Simulation summary

tetragonal Sc$_{3}$ZnAl$_{2}$ (No. 123) by HISS → density of states within about 0.4 eV of the Fermi level 0.374 states/eV per atom
GaB4P5 (Imm2), neutral P vacancy (next to 2 B and 2 Ga), 30-atom cell by r²SCAN → mean outward shift of the defect site's first shell of neighbours -0.100 Å, largest shift of a host atom 0.461 Å
monoclinic BaCuCrTeS$_{2}$ (No. 11) by PBEsol → largest spin moment on one atom 2.851 μB, energy of mixing from BaCuCrTe3 and BaCuCrS3 in the P21/m structure 34.44 meV/atom
trigonal Ga$_{6}$N$_{2}$P$_{3}$As (No. 156), P$_{\mathrm{N}}^{0}$ (site 1 of 2), 36 atoms per supercell, pure elements as reference by LDA (remark: doubtful: it includes the strain energy of another functional's geometry) → formation energy -0.80 eV
LaYPt2 (Amm2), (010) surface, 3.8 Å film by r²SCAN → mean distance to the nearest neighbour 2.796 Å, distance between the film's outermost nuclei 2.551 Å, shortest distance between two atoms 2.764 Å
trigonal CsCdTlCl$_{6}$ (No. 149), (11-20) surface, film thickness 10.2 Å by HISS → electron affinity 4.76 eV
monoclinic Ir$_{2}$CoPtGe$_{4}$Si$_{4}$ (No. 10) by PBEsol → mean distance from Pt to its 8 nearest neighbours 2.532 Å, mean distance from Co to its 8 nearest neighbours 2.382 Å
ZrSSe (P3m1), Cl substituting for Se (site 5 of 5), 1 in 15 by r²SCAN+D3(BJ) → substitution energy -0.67 eV
orthorhombic Sc$_{3}$Se (No. 63), (001) surface, film thickness 8.5 Å by MACE-MPA-0 (machine-learned potential) → surface energy 1.38 J/m2
orthorhombic YZr$_{2}$Ga (No. 63) by HISS → density of states within about 0.2 eV of the Fermi level 0.753 states/eV per atom
monoclinic La$_{2}$C$_{2}$O (No. 15) by PBEsol → shortest distance between two atoms 1.324 Å
cubic PtInGa (No. 216) by PBEsol → energy of mixing from PtIn2 and PtGa2 in the Fm-3m structure 47.91 meV/atom